First-principles data

compound  symmetry  case  theory  remark  total spin magnetic moment of the cell [μB]  largest single-site spin moment (m_max) [μB]
geikielite (MgTiO3)  R-3  Er substituting for Ti, 1 in 8  DFT-r2SCAN  -  4  3.294
Cd₄HgSe₂Te₃  Cm  As dopant on a Te site (site 2 of 3), 1-in-9 replacement  r²SCAN+D3(BJ)-ATM  doubtful: the moment doesn't fit the electron count, so bands are partly filled on this k-mesh  0.556  0.089
InGa₃Al₂N₆  C2  C dopant on a N site (site 1 of 3), 1-in-18 replacement  DFT-r2SCAN  -  1  0.384
HfH2Se2  P-1  neutral Se vacancy, 35-atom cell  vdW-DF-cx  doubtful  0.261  0.037
Cs₂RbInI₄  P2/m  Mg dopant on an In site, 1-in-4 replacement  DFT-r2SCAN  -  1  0.604
Cs₂SeF₂Cl₄  I4/mmm  O dopant on a Cl site, 1-in-16 replacement  DFT-r2SCAN  -  1  0.301
NiBiF₅  C2/c  Cl dopant on a F site (site 1 of 3), 1-in-20 replacement  MS1  not the ground state  8  1.785
orthorhombic MgSiN2  Pna21  Sb substituting for Mg, 1 in 8  TPSS  -  1  0.275
SrFeO₆I  P312  neutral I self-interstitial, periodic cell with 27 atoms  mTASK  not the ground state  14  4.252
AlNbO₄  F-43m  neutral Al antisite on the Nb site, periodic cell with 24 atoms  DFT (LDA)  -  2  0.250
PtS  P4₂/m  Re dopant on a Pt site (site 2 of 3), 1-in-16 replacement  DFT-PBEsol  -  2.995  1.566
ordered Rb₀.₂Na₀.₈I  C2/m  neutral I vacancy defect (next to 4 Na and 2 Rb), periodic cell with 30 atoms  DFT-r2SCAN  -  1  0.037